Calculated properties

crystal; symmetry; case; method; remark; result
FeB-type TiB; -; (001) slab, 9.1 Å film; SCAN; -; N(E) within ~0.2 eV of EF 0.626 states/eV per atom
W3MoSi8; Cmmm; (010) surface, 3.9 Å film; r2SCAN meta-GGA; -; N(E) within ~0.2 eV of EF 0.977 states/eV per atom
monoclinic Ge1 Si1 Ti1 Zr1; P2_1/m, No. 11; (010) slab, 5.6 Å film; DFT (PBEsol); doubtful; N(E) within ~0.2 eV of EF 0.418 states/eV per atom
orthorhombic Co1 Si1 W1; Pnma, No. 62; (100) slab, 9.0 Å film; DFT (PBE); -; N(E) within ~0.2 eV of EF 0.930 states/eV per atom
orthorhombic Hf1 Si2 Zr1; Pmc2_1, No. 26; (010) slab, 5.2 Å film; DFT (PBE); -; N(E) within ~0.2 eV of EF 0.984 states/eV per atom
Pt2Mo-type VNi2; Immm, No. 71; -; DFT (PBEsol); -; "N(E) within ~0.2 eV of EF 0.849 states/eV per atom; mean Fermi velocity ⟨vF⟩ 3.505 10⁵ m/s"
Sn2SiGe3; P3m1; -; BLYP; -; N(E) within ~0.2 eV of EF 0.037 states/eV per atom
orthorhombic N2 Ta1 V1; Imm2, No. 44; (100) slab, 8.5 Å film; DFT (PBE); -; N(E) within ~0.2 eV of EF 0.681 states/eV per atom
Pd1 Te2; -; slab cut parallel to the (10-10) plane, about 10 Å thick, with Se for the outermost Te; DFT-LDA; -; N(E) within ~0.2 eV of EF 0.406 states/eV per atom
L12 AuAg3; -; (111) slab, 4.7 Å film; LDA (VWN); doubtful; N(E) within ~0.2 eV of EF 0.255 states/eV per atom
tetragonal Al1 Ge1 Na1; P4/nmm, No. 129; -; PBE+D3(BJ); -; N(E) within ~0.2 eV of EF 0.146 states/eV per atom
orthorhombic PtSi; -; -; DFT-LDA; -; N(E) within ~0.2 eV of EF 0.245 states/eV per atom
Nb; -; -; MS2; -; "N(E) within ~0.2 eV of EF 1.487 states/eV per atom; mean Fermi velocity ⟨vF⟩ 5.716 10⁵ m/s"
monoclinic H1 Mo1 V1; Cm, No. 8; (010) slab, 4.7 Å film; r2SCAN meta-GGA; -; N(E) within ~0.2 eV of EF 0.828 states/eV per atom
WC-type NbN; -; (11-20) slab, 4.4 Å film; DFT (PBE); -; N(E) within ~0.2 eV of EF 0.905 states/eV per atom
orthorhombic Si2 Ta1 Ti1; Immm, No. 71; (100) slab, 3.6 Å film; PW91; doubtful; N(E) within ~0.2 eV of EF 0.984 states/eV per atom
monoclinic N6 Ti5 Zr1; C2/m, No. 12; (100) slab, 12.8 Å film; DFT-LDA; -; N(E) within ~0.2 eV of EF 0.412 states/eV per atom
orthorhombic Bi1 Ga1 Ni2; Pmn2_1, No. 31; (100) slab, 6.1 Å film; DFT (PBE); doubtful: the k-mesh, or the interpolation on it, may be too coarse; N(E) within ~0.2 eV of EF 0.722 states/eV per atom
monoclinic Ag1 Cu1 Zr4; C2/m, No. 12; -; DFT-LDA; -; N(E) within ~0.2 eV of EF 0.668 states/eV per atom
hexagonal Mo1 N2 W1; P-6m2, No. 187; (11-20) slab, 7.1 Å film; DFT (PBEsol); -; N(E) within ~0.2 eV of EF 0.622 states/eV per atom
NaCl-type LaSb; -; (001) slab, 19.6 Å film; DFT (PBE); doubtful; N(E) within ~0.2 eV of EF 0.106 states/eV per atom
VTaC2; P4/mmm; (110) surface, 4.4 Å film; DFT (PBE); -; N(E) within ~0.2 eV of EF 0.501 states/eV per atom
rock-salt CdTe; -; (110) slab, 12.9 Å film; DFT-LDA; -; N(E) within ~0.2 eV of EF 0.333 states/eV per atom
tetragonal Co2 Cu1; I4/mmm, No. 139; (110) slab, 3.6 Å film; DFT (PBE); -; "N(E) within ~0.2 eV of EF 1.339 states/eV per atom; spin polarisation near the Fermi level -77.34 %; maximum atom-resolved spin moment 1.819 Bohr magnetons"